N2H4 adsorbed on Mo(321) precovered with 10.8 F per nm², 1.11 nm² cell by RPBE//rev-vdW-DF2 (remark: the same calculation in rev-vdW-DF2 missed its lab check on clean surfaces; the layer rearranges into a higher form than its reference, and a lower one may exist) -> adsorption energy E_ads (negative = bound) -0.35 eV, coverage-induced change in adsorption energy from the clean surface (positive if weaker) 0.79 eV
TaCl₅/Ti(0001), clean surface, intact molecule, surface coverage 0.84 nm^-2 by rev-vdW-DF2 (remark: the same calculation in r2SCAN+rVV10 missed its lab check; the program warned about an electronic state; at best metastable, as a reacted form is lower in r2SCAN+rVV10) -> adsorption energy (negative if bound) -6.03 eV
clean monoclinic ZrO₂(1̄11) substrate after SiH₃ adsorption, intact molecule, surface coverage 0.75 nm^-2 by rev-vdW-DF2//r2SCAN+rVV10 (remark: not checked against measurements) -> adsorption energy (negative if bound) -1.63 eV
Al(C₂H₅)₃ on the Al-terminated (110) surface of Al₃Ta precovered with 17.9 Ta/nm², slab cell with a surface area of 1.4 nm² by rev-vdW-DF2 (remark: this method missed its lab check on clean surfaces; an adsorbed state may be short-lived; it may split as it lands) -> adsorption energy E_ads (negative = bound) -3.43 eV
AlH(CH₃)₂ on Al/Cu-terminated η2-CuAl(001) (axis setting b < c < a) by RPBE//rev-vdW-DF2 (remark: the same calculation in rev-vdW-DF2 missed its lab check) -> adsorption energy E_ads (negative = bound) -1.03 eV, formation energy relative to Al(s), CH₄(g) and H₂(g) 0.79 eV
Al(acac)I2 adsorbed on Al/Cu-terminated θ-CuAl2(101), acac: acetylacetonate by r2SCAN+rVV10//rev-vdW-DF2 (remark: the same calculation in rev-vdW-DF2 missed its lab check; some starts fell apart, so it may be short-lived) -> adsorption energy E_ads (negative = bound) -1.27 eV, ΔE_form, energy zero set by solid Al and CH₄, H₂O, HI and H₂ gases 0.60 eV
Ni(dmap)2 adsorbed on Al/Ni-terminated NiAl(110) precovered with 12.2 Al per nm², 1.64 nm² cell, dmap: 1-dimethylamino-2-propoxide by optB88-vdW//rev-vdW-DF2 (remark: the same calculation in rev-vdW-DF2 missed its lab check on clean surfaces) -> adsorption energy E_ads (negative = bound) -2.57 eV, coverage-induced change in adsorption energy from the clean surface (positive if weaker) -0.23 eV
Al(acac)(CH₃)₂* on Al/Ru-terminated RuAl(110), acac: acetylacetonate by RPBE//rev-vdW-DF2 (remark: the same calculation in rev-vdW-DF2 missed its lab check) -> adsorption energy E_ads (negative = bound) 0.05 eV, E_form using solid Al and CH₄, H₂O and H₂ gases as references 5.84 eV